formula  symmetry  case  functional  remark  result
Mo atom inserted into amorphous Sc$_{2}$O$_{3}$  -  q = 0, ensemble mean over amorphous models, lowest-energy site in each  DD-PBE0 on r2SCAN geometries  not checked against measurements; a learned potential made the glass  dissolution energy with respect to a free Mo atom -1.23 eV
Mn on the Co site at the Σ9 (221)[1$\bar{1}$0] symmetric tilt GB in CaF₂-type CoSi$_{2}$  -  solute coverage of 0.79 nm⁻²  DFT (PBEsol)  a lower, rearranged form isn't counted; the functionals differ on the solute's moment  magnetic moment of the Mn impurity 0.18 μ_B
TiSi(210) (Si/Ti termination) with one Ti atom 3.1 Å below the surface replaced by Si  -  axes b < c < a, Si relaxes off the site  rev-vdW-DF2  a host atom moved far off its site  Δz of Si from the topmost clean-surface atoms (positive outward) -1.67 Å; deviation of the silicon atom from the regular lattice position 1.72 Å; r(Si–Si) to the nearest neighbouring Si atom 2.34 Å; nearest Si–Ti separation 2.51 Å; Bader charge on Si -0.63 e; maximum relaxation distance of any host atom 1.38 Å
the reaction N2H4* → 2 NH2* on Ru(0001) precovered with 2.0 CH2CHCHCH2 per nm²  -  1.02 nm² cell  harmonic transition-state theory on RPBE//rev-vdW-DF2  any barrier to entering the layer is left out  log10 γ (reaction probability per gas-phase collision with the surface, no blocking by the layer, 300 °C) -5.2
amorphous oxide of In and Ga in the atomic ratio 1:1  -  O atom (neighbours Ga at 1.85 Å (which has 4 O), Ga at 1.88 Å (4 O), Ga at 1.95 Å (4 O)), defect-free quenched configuration #7, spectral broadening 1 eV, measured ZnO peak used as the energy calibration standard  LAK with a full core hole on r2SCAN geometries  not checked against measurements; a learned potential made the glass  O K-edge XAS peak cross-section (1st of 3 peaks) 1.46 Mb; cross section at the 2nd of 3 maxima in the O K-edge NEXAFS 0.76 Mb; O K-edge absorption cross section at the 3rd of 3 peaks 0.38 Mb
Si-on-Al substitutional defect near the amorphous Al$_{2}$O$_{3}$/amorphous SiO$_{2}$ heterointerface  -  interface 2, depth 1.0 Å into a-Al$_{2}$O$_{3}$, 4 oxygen neighbors  TASK  one site in one model; the glass itself may hold the carrier; the same calculation in HSE06 missed its lab check  +1/-1 trap level above the valence band edge of amorphous Al$_{2}$O$_{3}$ 5.23 eV
Si$_{0.25}$Ge$_{0.75}$(001) slab with 2×1 reconstruction and H passivation of the remaining surface sites  -  band of the wag of BH2 bonded to two Si (one mode per cell) at the reacting site after the step B2H6(g) → BH3* + BH3(g) (at the two atoms of one dimer (bare Si and bare Si)), 2.5 nm² supercell  r2SCAN+rVV10  the product may have lower forms  ν̃_harm 759 cm^-1
cubic As1 Ga1  F$\bar{4}$3m  C substituting for Ga at the As core of the Lomer edge dislocation, Burgers vector 1/2⟨110⟩, line along ⟨110⟩, glide plane (001), core structure: 5/7 ring, one defect per 16.0 Å of line  DFT (r2SCAN)  not checked against measurements; the crystal between the cell's cores is strongly sheared  (+1/0) transition level above the bulk valence band maximum for the defect in bulk material 0.85 eV
C dangling bond back-bonded to three Si atoms near the Al$_{2}$O$_{3}$/4H-SiC(0001) interface  -  1.0 Å into the 4H-SiC from interface 2, the C face, (000-1), of 4H-SiC against Al2O3, total charge 0, reaction: C• + H2 → C-H + H  RPBE  one path at one site in one model; an end point may not be fully relaxed; the same calculation in HSE06 missed its lab check  ΔE$_{rxn}$ (separated reactants → separated products) 0.62 eV
shorted capacitor of wurtzite Al0.67Sc0.33N (0001) on Ti-ended TiN(111) and under W(110)  -  8 cation planes thick, ordered alloy with zigzag chains of the rarer cation, rock-salt TiN and bcc W strained to fit the film, abrupt single-domain model  PBEsol with a finer k-mesh on r2SCAN+rVV10 geometries  not checked against measurements; the bottom electrode is strained by up to 5.6%  energy asymmetry between the polar states, E(P$_{up}$) − E(P$_{down}$) -1.03 J/m^2
a-SiC:H (42 at.% H, Si$_{40}$C$_{44}$H$_{60}$)  -  reaction Si-C + HCl → Si-Cl + H-C of one molecule with one Si-C bond, lowest located in a site search for this bond type  r2SCAN on r2SCAN+rVV10 geometries  barely checked against measurements; the glass is a bond-switching model; probably about 0.2 eV too low, to judge by coupled cluster on molecules; the molecule may have easier ways to react  energy of the activated complex relative to the free gas and the bare glass 0.78 eV
amorphous oxide of In and Ga in the atomic ratio 2:1  -  Ga atom (bonded to 5 O at 1.84 to 2.00 Å), undefected host, quenched structure no. 7  HSE06 on r2SCAN geometries  such values missed their lab check; a learned potential made the glass  ⁷¹Ga C_Q 9.0 MHz
wurtzite GaN  P63mc  Fe on Ga's site next to In on Ga's site, charge +1, spin 2, about Cs symmetry, nucleus: Ga with 4 N at 1.93 to 1.96 Å, 3.22 Å from the atom with the most spin, mean of 2 alike  PBEsol on HSE06 geometries  -  ⁶⁹Ga quadrupole coupling constant 9.35 MHz; spin density integrated over the atom's Voronoi cell 0.016 electrons
t-phase Hf$_{0.25}$Zr$_{0.75}$O$_{2}$ (space group P42/nmc) with 6.25 cation% Ti  -  relaxed lattice parameters and positions (zero stress), one Zr$_{23}$Hf$_{7}$Ti$_{2}$O$_{64}$ SQS, no configurational averaging  DFT-LDA  not checked against measurements  theoretical band-gap energy (counting any defect levels) 3.36 eV
alpha-quartz SiO2  P3221  Re on Si's site, charge 0, spin 1/2, about C2 symmetry, nucleus: Si with 4 O at 1.60 to 1.63 Å, 3.13 Å from the atom with the most spin, mean of 2 alike  PBEsol on HSE06 geometries  the isotropic part lacks core polarization  ²⁹Si a$_{iso}$ -5.41 MHz; ²⁹Si anisotropic hyperfine parameter b (with A∥ = a + 2b) -0.92 MHz
wurtzite AlN  P6$_{3}$mc  boron–scandium defect pair ($\mathrm{B_{Al}}$–$\mathrm{Sc_{Al}}$), charge +1, spin 1/2, about Cs symmetry, nucleus: Al with 4 N at 1.87 to 1.93 Å, 1.93 Å from the atom with the most spin  hybrid DFT (HSE06)  -  ²⁷Al C$_{Q}$ 6.27 MHz; EFG asymmetry parameter η 0.00; spin density integrated over the atom's Voronoi cell 0.001 electrons; integrated s spin density inside the atomic PAW sphere -0.003 electrons; local p-channel spin population (PAW-sphere projection) -0.005 electrons; atomic d spin population ρ$_{d}$ (PAW sphere) 0.004 electrons